Simulation summary

Ta2W2Ru (I4/mmm), neutral Ru vacancy defect, periodic cell with 25 atoms by r2SCAN -> density of states within about 0.4 eV of the Fermi level 0.482 states/eV per atom
GdCoBC (Cc) by PET-OMat-S (machine-learned potential) -> shear modulus (Hill average) 64.47 GPa, Young's modulus (Hill average) 168.8 GPa, highest zone-centre vibration of the computed cell 1161 cm⁻¹, energy of mixing from GdCoC2 and GdCoB2 in the Cc structure -32.01 meV/atom, Poisson's ratio (Hill average) 0.309, longitudinal speed of sound in a polycrystal 5.560 km/s
Cs2RbAsF6(110) surface (Fm-3m), 10.0 Å thick layer by optB88-vdW -> ionization potential 5.35 eV
α-PtO2 (P-3m1) by r2SCAN+rVV10 -> volume 11.4 Å³ per atom
orthorhombic MnAl6, substitutional Ge on the Mn site, 1 out of 6 by TPSS (remark: doubtful: it includes the strain energy of another functional's geometry) -> substitution energy 2.76 eV
Sr2N2Cl (C2/c) by PET-OMat-S (machine-learned potential) -> volume 20.5 Å³ per atom
Sn2GeSi3N8 (Cc) by GW (G0W0 from PBEsol) -> theoretical band gap 3.32 eV
SrAgSi (P63/mmc), neutral interstitial C, periodic cell with 24 atoms by r2SCAN+rVV10+SOC -> density of states within about 0.4 eV of the Fermi level 0.578 states/eV per atom
Li2MgI4 (Cmmm), neutral I vacancy defect (5-fold site), 42-atom host supercell, chemical potentials taken from the elemental phases by r2SCAN+rVV10 (remark: doubtful: it includes the strain energy of another functional's geometry) -> defect formation energy 3.99 eV
HfAu6In (C2/m), neutral Au vacancy (next to 8 Au, 1 Hf and 3 In), 32-atom cell, from the pure elements by r2SCAN+SOC (remark: doubtful: it includes the strain energy of another functional's geometry) -> defect formation energy 0.31 eV
BaW4O12 (Im-3m), substitutional Ti on the W site, 1 out of 8 by r2SCAN -> lattice constant a 7.723 Å, mean distance from the doped site to its 6 nearest neighbours 1.980 Å, change in volume per atom 0.022 %
M'-LuTaO4 (P2/c), Sb substituting for Lu, 1 in 4 by DD-r2SCANH -> theoretical widest gap near the Fermi level 4.503 eV, theoretical gap between filled and empty levels 4.503 eV